formula	symmetry	method	result	lab value
α-Al2O3	-	r2SCAN+U	crystal density 3.99 g/cm³	density 3.97 g/cm³ (α, theoretical density)
KNa3B3C21	Cm	r2SCAN	crystal density 2.08 g/cm³; E_hull (compound itself excluded from the hull) 10 meV atom⁻¹; E_coh 6.63 eV/atom; N(EF) 0.08 per eV per atom	-
TlPbCdBr5	P2_1/c	r2SCAN+rVV10	crystal density 5.97 g/cm³; E_hull (compound itself excluded from the hull) 69 meV atom⁻¹; E_coh 2.75 eV/atom	-
BaMgSi	P4/nmm	r2SCAN+rVV10	crystal density 3.75 g/cm³; E_hull (compound itself excluded from the hull) -95 meV atom⁻¹; E_coh 3.45 eV/atom; N(EF) 0.09 per eV per atom	density 3.81 g/cm³ (anti-PbFCl type, directly measured density)
Cs2CaZrTe4	P2/m	r2SCAN	crystal density 4.87 g/cm³; E_hull (compound itself excluded from the hull) 55 meV atom⁻¹; E_coh 3.67 eV/atom	-
YCuSe2	P3m1	r2SCAN	crystal density 5.59 g/cm³; E_hull (compound itself excluded from the hull) 12 meV atom⁻¹; E_coh 4.70 eV/atom	YCuSe2 (trigonal, P-3): density 5.57 g/cm³ (X-ray)
Ca5LaCu16Al7	P4/mmm	r2SCAN	crystal density 5.38 g/cm³; E_hull (compound itself excluded from the hull) 38 meV atom⁻¹; E_coh 3.76 eV/atom; N(EF) 0.42 per eV per atom	-
NiPd5	P4/mmm	r2SCAN	crystal density 11.44 g/cm³; E_hull (compound itself excluded from the hull) 2 meV atom⁻¹; E_coh 4.21 eV/atom; N(EF) 1.12 per eV per atom	-